Calculated properties

| compound | space group | case | method | remark | surface energy [J/m2] |
|---|---|---|---|---|---|
| hexagonal Y$_3$RhIn$_2$Al$_3$ (10-10) | P-62m, hexagonal | 12.3 Å slab | PET-MAD-S 1.6 (machine-learned potential) | - | 1.2 |
| FePd3 | I4/mmm | (100) surface, 3.8 Å film | HSE | doubtful: it includes the strain energy of another functional's geometry | 1.5 |
| hexagonal TiNbGe (10-10) | P-62m, hexagonal | 17.8 Å slab | r²SCAN | - | 2.3 |
| Ta2Co | I4/mcm | (100) surface, 9.1 Å film | MACE-MPA-0 (machine-learned potential) | - | 2.8 |
| CaMn2NP | Cmcm | (100) surface, 5.3 Å film | GGA-PBEsol | - | 2.0 |
| VW2GeSi5 | I4mm | (110) surface, 9.0 Å film | PET-OMat-S (machine-learned potential) | - | 1.9 |
| tetragonal Ti$_3$W$_2$Zn (110) | P4/mmm, tetragonal | 9.0 Å slab | HSE | doubtful: it includes the strain energy of another functional's geometry | 2.5 |
| monoclinic BaAgSbSe$_3$ (010) | P2$_1$/m, monoclinic | 12.7 Å slab | HSE | doubtful: it includes the strain energy of another functional's geometry | 0.4 |
| orthorhombic perovskite YInO$_3$ (001) | - | 10.9 Å slab | r²SCAN | - | 1.5 |
| hexagonal PtAs (10-10) | P6$_3$/mmc, hexagonal | 13.4 Å slab | HSE | doubtful: it includes the strain energy of another functional's geometry | 0.6 |
| MgVN2 | R-3m | (11-20) surface, 7.2 Å film | r²SCAN+D3(BJ)-ATM | doubtful: it includes the strain energy of another functional's geometry | 2.5 |
| orthorhombic BaMgO$_2$ (010) | Pnma, orthorhombic | 6.9 Å slab | GGA-PBEsol | doubtful: the cells may differ in a second way, such as a distortion that only some of them made, so their differences needn't come from the stated change | 0.8 |
| trigonal NaLi$_2$LaP$_2$ (11-20) | P-3m1, trigonal | 8.6 Å slab | MS0 | doubtful: it includes the strain energy of another functional's geometry | 0.9 |
| cubic NbMo$_3$ (110) | Fm-3m, cubic | 11.2 Å slab | r²SCAN | - | 2.9 |
| In2AlAsSb2 | I-4m2 | (100) surface, 6.6 Å film | PET-MAD-S 1.6 (machine-learned potential) | - | 0.6 |
| monoclinic Sr$_4$Ca$_3$Au$_2$ (010) | C2/m, monoclinic | 6.2 Å slab | r²SCAN | - | 0.5 |
| tetragonal ordered Zr$_{0.75}$Ti$_{0.25}$Rh (110) | P4/mmm, tetragonal | 4.4 Å slab | GGA-PBEsol | - | 1.7 |
| Ca3PbH2 | Cmcm | (110) surface, 13.9 Å film | PET-MAD-S 1.6 (machine-learned potential) | - | 0.8 |
| Sc5GeTe4 | I4/m | (100) surface, 4.6 Å film | HSE | doubtful: it includes the strain energy of another functional's geometry | 0.7 |
| Sc2MnFeCGe2 | Cm | (010) surface, 9.2 Å film | PET-OMat-S (machine-learned potential) | - | 1.8 |
| tetragonal MnFe$_2$Ni$_3$ (101) | P4/mmm, tetragonal | 9.5 Å slab | LDA | doubtful: it includes the strain energy of another functional's geometry | 3.4 |
| monoclinic Pt$_5$P$_2$ (001) | C2/c, monoclinic | 11.0 Å slab | GGA-PBEsol | - | 1.8 |
| tetragonal ordered CdSe$_{0.2}$Te$_{0.8}$ (100) | I-4m2, tetragonal | 9.1 Å slab | GGA-PBEsol | - | 0.3 |
| monoclinic FrAlPo$_2$ (100) | C2/c, monoclinic | 11.2 Å slab | GGA-PBEsol | - | 0.2 |